First-principles data

Formula; Symmetry; Case; Functional; Remark; Result
CuO₂Sn; No. 99; sheet, number of layers: 3; PBE+D3(BJ); doubtful: the k-mesh, or the interpolation on it, may be too coarse; electron work function 5.04 eV
Ga2AlP3; P3m1; S substituting for P (site 3 of 6), 16.7% S; DFT-r2SCAN; -; calculated energy separation between the highest filled and lowest empty states 0.000 eV
ordered W₀.₅Mo₀.₅(010) slab; No. 65; thickness t = 4.5 Å; optB88-vdW; doubtful: it includes the strain energy of another functional's geometry; specific surface energy 3.10 J m⁻²
Ag₂As₂S₃Se₂Te; No. 8; -; PET-OMat-S (machine-learned potential); -; formation enthalpy 0.02 eV/atom
HgN₂Sn(112̄0) slab; No. 160; thickness t = 5.4 Å; DFT-PBEsol; -; "average nearest-neighbor distance 2.027 angstrom; geometric slab thickness excluding atomic radii 3.988 angstrom; minimum interatomic distance 1.972 angstrom"
Sc2InGaO6; R3; -; DFT-PBEsol; -; energy relative to the composition-weighted average of ScInO₃ and ScGaO₃ in their R32 forms -2.463 meV per atom
vulcanite CuTe; Pmmn; Bi substituting for Te, 12.5% Bi; r2SCAN+D3(BJ); -; "a 3.241 angstrom; b-axis lattice constant 3.943 angstrom; cell length c 6.997 angstrom; ⟨d_NN⟩ (dopant site, 4-fold coordination) 2.776 angstrom; relative change in mean atomic volume -0.242 %"
Al₂BP₃; No. 119; neutral phosphorus self-interstitial (Pᵢ), 30-atom host supercell; mBJ; -; "cell spin magnetic moment 1 Bohr magnetons; largest local magnetic moment (spin contribution) 0.252 Bohr magnetons"